{"compound": "TaBO4", "space_group": "I41/a", "system": "(211) surface", "method": "r2SCAN", "surface energy σ [J m⁻²]": 0.69}
{"compound": "Be3HgTe4(331) slab", "space_group": "P-43m", "method": "r²SCAN+rVV10", "remark": "may be polar", "surface energy σ [J m⁻²]": 0.55}
{"compound": "Ti4MnO10", "space_group": "I41/a", "method": "r²SCAN+U", "shear elastic modulus [GPa]": 70, "tensile modulus [GPa]": 187}
{"compound": "InKB2N2", "space_group": "P-3m1", "method": "r2SCAN", "E_form [eV per atom]": -0.98}
{"compound": "Be3ScN3", "space_group": "P63/mmc", "system": "compare: mixture", "method": "PBEsol against the same mixture relaxed again", "ΔE vs. competing-phase mixture (PBEsol) [meV/atom]": 74}
{"compound": "AlNi5SiTe2", "space_group": "I4mm", "method": "r2SCAN", "cell volume per atom [Å³ per atom]": 14.7}
{"compound": "Hf2Ge2PS", "space_group": "P4/nmm", "method": "r2SCAN", "calculated bandgap energy [eV]": 0.00}
{"compound": "Pd6LaCaB(331) slab", "space_group": "F-43m", "method": "r2SCAN", "surface energy σ [J m⁻²]": 1.37}